Computed values

Within r2SCAN+rVV10, RbAuGeS3 (space group C2/m) is found to have an avg. Bader charge (Rb) of 0.85 e, an avg. Bader charge (Au) of 0.03 e, an avg. Bader charge (Ge) of 1.41 e and an avg. Bader charge (S) of -0.76 e.

cubic Np(BH$_4$)$_3$ (space group No. 226) was studied in r2SCAN, where its avg. Bader charge (Np) equals 2.02 e, its avg. Bader charge (B) equals 1.81 e and its avg. Bader charge (H) equals -0.62 e.

tetragonal Au$_4$Zn$_4$Sn (space group No. 87) was studied in r2SCAN, where its avg. Bader charge (Au) equals -0.59 e, its avg. Bader charge (Zn) equals 0.47 e and its avg. Bader charge (Sn) equals 0.51 e.

Within r2SCAN, cubic ZrCu$_2$Zn (space group No. 225) is found to have an avg. Bader charge (Zr) of 1.51 e, an avg. Bader charge (Cu) of -0.69 e and an avg. Bader charge (Zn) of -0.13 e.

tetragonal LaBiSb$_2$ (space group No. 123) was studied in r2SCAN+rVV10, where its avg. Bader charge (La) equals 1.49 e, its avg. Bader charge (Bi) equals -0.16 e and its avg. Bader charge (Sb) equals -0.67 e.

C₇H₈AgN₅O₃ (space group P1̄, No. 2) was studied in r2SCAN+rVV10, where its avg. Bader charge (Ag) equals 0.66 e, its avg. Bader charge (C) equals 0.52 e, its avg. Bader charge (O) equals -0.58 e, its avg. Bader charge (N) equals -0.67 e and its avg. Bader charge (H) equals 0.10 e.

TiNbCo2 (space group P4/mmm) was studied in r2SCAN, where its avg. Bader charge (Ti) equals 1.32 e, its avg. Bader charge (Nb) equals 0.79 e and its avg. Bader charge (Co) equals -1.05 e.

Within r2SCAN+rVV10, RbAsS₃ (space group P2₁) is found to have an avg. Bader charge (Rb) of 0.83 e, an avg. Bader charge (As) of 0.74 e and an avg. Bader charge (S) of -0.52 e.

Within r2SCAN, orthorhombic HfFeB$_4$ (space group No. 55) is found to have an avg. Bader charge (Hf) of 1.94 e, an avg. Bader charge (Fe) of 0.41 e and an avg. Bader charge (B) of -0.59 e.

Within r2SCAN+rVV10, C8H12CuN6O6S2 (space group P21/c) is found to have an avg. Bader charge (Cu) of 1.17 e, an avg. Bader charge (C) of 0.24 e, an avg. Bader charge (O) of -0.55 e, an avg. Bader charge (N) of -0.23 e, an avg. Bader charge (H) of 0.07 e and an avg. Bader charge (S) of 0.36 e.

hexagonal Sc$_3$Pd$_5$In (space group No. 193) was studied in r2SCAN, where its avg. Bader charge (Sc) equals 1.64 e, its avg. Bader charge (Pd) equals -1.00 e and its avg. Bader charge (In) equals 0.10 e.

Within r2SCAN+rVV10, monoclinic ordered SnSe$_{0.25}$S$_{0.75}$ (space group No. 6) is found to have an avg. Bader charge (Sn) of 0.98 e, an avg. Bader charge (Se) of -0.88 e and an avg. Bader charge (S) of -1.01 e.

Within r2SCAN+U+rVV10, monoclinic Fe$_2$TcBr$_8$ (space group No. 12) is found to have an avg. Bader charge (Fe) of 1.20 e, an avg. Bader charge (Tc) of 1.39 e and an avg. Bader charge (Br) of -0.47 e.

rhombohedral Rb$_2$Na$_2$HgAs$_2$ (space group No. 166) was studied in r2SCAN+rVV10, where its avg. Bader charge (Rb) equals 0.71 e, its avg. Bader charge (Na) equals 0.81 e, its avg. Bader charge (Hg) equals -0.38 e and its avg. Bader charge (As) equals -1.34 e.

monoclinic NbPd$_4$Cu (space group No. 12) was studied in r2SCAN, where its avg. Bader charge (Nb) equals 1.51 e, its avg. Bader charge (Pd) equals -0.41 e and its avg. Bader charge (Cu) equals 0.12 e.

Within r2SCAN+rVV10, trigonal KCdAsCl$_6$ (space group No. 149) is found to have an avg. Bader charge (K) of 0.87 e, an avg. Bader charge (Cd) of 1.23 e, an avg. Bader charge (As) of 1.38 e and an avg. Bader charge (Cl) of -0.58 e.

Hf3Pt12Sn (space group P4/mmm) was studied in r2SCAN, where its avg. Bader charge (Hf) equals 2.01 e, its avg. Bader charge (Pt) equals -0.60 e and its avg. Bader charge (Sn) equals 1.18 e.

K4As2O7 (space group C2/c) was studied in r2SCAN, where its avg. Bader charge (K) equals 0.87 e, its avg. Bader charge (As) equals 2.75 e and its avg. Bader charge (O) equals -1.28 e.

tetragonal MnRuO$_4$ (space group No. 109) was studied in r2SCAN+U, where its avg. Bader charge (Mn) equals 2.01 e, its avg. Bader charge (Ru) equals 1.99 e and its avg. Bader charge (O) equals -1.00 e.

Within r2SCAN, hexagonal Mg$_4$Ir$_2$SnSi (space group No. 187) is found to have an avg. Bader charge (Mg) of 1.56 e, an avg. Bader charge (Ir) of -3.07 e, an avg. Bader charge (Sn) of 0.00 e and an avg. Bader charge (Si) of -0.10 e.

hexagonal Y$_3$FeIn$_3$Ge$_2$ (space group No. 189) was studied in r2SCAN, where its avg. Bader charge (Y) equals 1.59 e, its avg. Bader charge (Fe) equals -0.64 e, its avg. Bader charge (In) equals -0.31 e and its avg. Bader charge (Ge) equals -1.61 e.

Within r2SCAN, tetragonal Ni$_9$ZnAs$_2$ (space group No. 139) is found to have an avg. Bader charge (Ni) of 0.01 e, an avg. Bader charge (Zn) of 0.31 e and an avg. Bader charge (As) of -0.21 e.

Within r2SCAN, BiMg2O2(AsO4) (space group Cmcm) is found to have an avg. Bader charge (Bi) of 1.90 e, an avg. Bader charge (Mg) of 1.77 e, an avg. Bader charge (As) of 2.87 e and an avg. Bader charge (O) of -1.38 e.

Within r2SCAN, monoclinic Sr$_8$CoMn$_2$N$_8$ (space group No. 12) is found to have an avg. Bader charge (Sr) of 1.43 e, an avg. Bader charge (Co) of -0.02 e, an avg. Bader charge (Mn) of 0.87 e and an avg. Bader charge (N) of -1.65 e.

Within r2SCAN, cubic HgIr$_2$S$_4$ (space group No. 227) is found to have an avg. Bader charge (Hg) of 0.54 e, an avg. Bader charge (Ir) of 0.61 e and an avg. Bader charge (S) of -0.44 e.

LiCa2Zn2P3 (space group P63/mmc) was studied in r2SCAN, where its avg. Bader charge (Li) equals 0.84 e, its avg. Bader charge (Ca) equals 1.43 e, its avg. Bader charge (Zn) equals 0.64 e and its avg. Bader charge (P) equals -1.66 e.

Within r2SCAN, cubic Cr$_3$Ni (space group No. 223) is found to have an avg. Bader charge (Cr) of 0.35 e and an avg. Bader charge (Ni) of -1.04 e.

monoclinic Cs$_2$PaPu$_2$Se$_6$ (space group No. 12) was studied in r2SCAN+rVV10, where its avg. Bader charge (Cs) equals 0.80 e, its avg. Bader charge (Pa) equals 2.11 e, its avg. Bader charge (Pu) equals 1.74 e and its avg. Bader charge (Se) equals -1.20 e.

rhombohedral Cu$_3$TaTe$_3$S (space group No. 160) was studied in r2SCAN+rVV10, where its avg. Bader charge (Cu) equals 0.22 e, its avg. Bader charge (Ta) equals 1.50 e, its avg. Bader charge (Te) equals -0.44 e and its avg. Bader charge (S) equals -0.85 e.

orthorhombic AlReCl$_8$ (space group No. 63) was studied in r2SCAN+rVV10, where its avg. Bader charge (Al) equals 2.45 e, its avg. Bader charge (Re) equals 1.94 e and its avg. Bader charge (Cl) equals -0.55 e.

Within r2SCAN, monoclinic SrAg$_2$TiF$_8$ (space group No. 10) is found to have an avg. Bader charge (Ag) of 0.81 e, an avg. Bader charge (Sr) of 1.75 e, an avg. Bader charge (Ti) of 2.53 e and an avg. Bader charge (F) of -0.74 e.

Within r2SCAN+rVV10, orthorhombic BaPuS$_3$ (space group No. 62) is found to have an avg. Bader charge (Ba) of 1.52 e, an avg. Bader charge (Pu) of 1.96 e and an avg. Bader charge (S) of -1.16 e.